Computed values

r2SCAN with HSE06's shift gives amorphous TiO$_2$-Ta$_2$O$_5$-ZrO$_2$ (molar ratio 57.5:14.9:27.6) (remark: a learned potential made the glass) a theoretical optical band gap (Tauc) of 4.22 eV and a refractive index at 633 nm of 2.290.

r2SCAN+rVV10 gives amorphous S$_{51}$Sb$_{27}$Se$_{22}$ (remark: a learned potential made the glass) a dens. of 3.962 g/cc, a Young's modulus of 17.9 GPa, a bond length (mean) of 2.444 Å and a formation energy relative to the pure elements of -0.0708 eV per atom.

r2SCAN gives amorphous ZnO-SnO$_2$ (44 mol% SnO$_2$, balance ZnO) (remark: a learned potential made the glass) an ε(0) of 14.1.

HSE06 gives amorphous Al$_2$O$_3$-Y$_2$O$_3$-SiO$_2$ (molar ratio 32.8:29.1:38.1) (remark: a learned potential made the glass) a theoretical electronic band gap taking tail states into account of 5.44 eV.

r2SCAN predicts that amorphous SiO$_2$-La$_2$O$_3$ (molar ratio 79.5:20.5) (remark: a learned potential made the glass) has an ε(0) of 9.75.

r2SCAN gives amorphous HfO$_2$-Lu$_2$O$_3$-ZrO$_2$ (molar ratio 66.2:27.4:6.4) (remark: a learned potential made the glass) an ε(0) of 17.1.

a learned potential gives amorphous MgO-Al$_2$O$_3$-Ta$_2$O$_5$ (molar ratio 72.6:22.3:5.1) a dens. of 3.646 g/cc, a number density of 86.12 atoms/nm³ and a mean cationic coordination number of 4.789.

r2SCAN gives amorphous SiO$_2$-K$_2$O-P$_2$O$_5$ (molar ratio 70.1:19.5:10.4) (remark: a learned potential made the glass) an ε(0) of 5.56.

a learned potential gives amorphous Se$_{85}$Ge$_9$Si$_6$ a dens. of 3.872 g/cc, a number density of 30.95 atoms/nm³ and an average coordination number Z of 2.301.

HSE06 predicts that amorphous S$_{85}$As$_{15}$ (remark: a learned potential made the glass) has a theoretical bandgap without tail states of 3.13 eV.

r2SCAN gives amorphous TeO$_2$-doped TiO$_2$ (15 mol% TeO$_2$) (remark: a learned potential made the glass) an ε(0) of 27.9.

r2SCAN+rVV10 gives amorphous Ge84Pb16 oxide (remark: a learned potential made the glass) a dens. of 4.703 g/cc, a Young's modulus of 45.5 GPa, a mean cationic coordination number ⟨CN⟩ of 4.41, a bond length (mean) of 1.924 Å and a formation energy relative to the pure elements of -1.70 eV per atom.

r2SCAN predicts that amorphous Se$_{61}$Sb$_{25}$Ag$_7$Ge$_7$ (remark: a learned potential made the glass) has an ε(0) of 22.4.

r2SCAN+rVV10 gives amorphous ZrO$_2$-SiO$_2$ (molar ratio 60:40) (remark: a learned potential made the glass) a dens. of 4.068 g/cc, a Young's modulus of 100 GPa, a mean cationic coordination number ⟨CN⟩ of 5.27, a bond length (mean) of 1.968 Å and a formation energy relative to the pure elements of -3.34 eV per atom.

r2SCAN with HSE06's shift predicts that amorphous La60Hf40 oxynitride with 30% N (remark: a learned potential made the glass) has a theoretical optical band gap (Tauc) of 3.26 eV and a refractive index at 633 nm of 2.289.

r2SCAN gives amorphous Mo50B38Co12 (remark: a learned potential made the glass) a dens. of 8.626 g/cc, an average atomic coordination of 11.6, a bond length (mean) of 2.526 Å and a formation energy relative to the pure elements of -0.0819 eV per atom.

r2SCAN with HSE06's shift predicts that amorphous SiO$_2$-Al$_2$O$_3$ (molar ratio 95.3:4.7) (remark: a learned potential made the glass) has a theoretical optical band gap (Tauc) of 7.50 eV and a refractive index at 633 nm of 1.478.

r2SCAN predicts that amorphous Si86Al14 oxide (remark: a learned potential made the glass) has an energy of formation (E$_{form}$) of -2.923 eV per atom.

r2SCAN+D3 predicts that amorphous Te$_{36.9}$As$_{27}$Ge$_{18}$Si$_{10}$Se$_{8.1}$ (remark: a learned potential made the glass) has an energy of formation (E$_{form}$) of 0.0244 eV per atom.

r2SCAN predicts that amorphous SiO$_2$-GeO$_2$-Al$_2$O$_3$-ZrO$_2$ (molar ratio 60.6:20.2:6.4:12.8) (remark: a learned potential made the glass) has an ε(0) of 5.45.

r2SCAN+D3 gives amorphous S$_{74}$Ge$_{26}$ (remark: a learned potential made the glass) an energy of formation (E$_{form}$) of -0.200 eV per atom.

a learned potential predicts that amorphous Se$_{53.3}$S$_{28.7}$Si$_{18}$ has a dens. of 2.932 g/cc, a number density of 31.34 atoms/nm³ and an average coordination number Z of 2.363.

r2SCAN+rVV10 predicts that amorphous SnO$_2$-WO$_3$-In$_2$O$_3$ (molar ratio 75.1:19:5.8) (remark: a learned potential made the glass) has a dens. of 6.599 g/cc, a Young's modulus of 108 GPa, a mean cationic coordination number ⟨CN⟩ of 5.71, a bond length (mean) of 2.039 Å and a formation energy relative to the pure elements of -1.84 eV per atom.

r2SCAN+rVV10 predicts that amorphous Se$_{70}$Te$_{25}$Ag$_5$ (remark: a learned potential made the glass) has a dens. of 5.041 g/cc, a Young's modulus of 17.2 GPa, an average atomic coordination of 2.36, a bond length (mean) of 2.559 Å and a formation energy relative to the pure elements of 0.0912 eV per atom.